1. Cl + Rh system (two neutral atoms in free space), lowest state found, referenced to the free atoms: scalar-relativistic r2SCAN (remark: not checked against measurements) interaction energy (1.2 Å apart) 38.75 eV, interaction energy (1.3 Å apart) 23.26 eV, interaction energy (1.4 Å apart) 13.33 eV, interaction energy (1.5 Å apart) 6.896 eV, interaction energy (1.6 Å apart) 2.733 eV, interaction energy (1.8 Å apart) -1.567 eV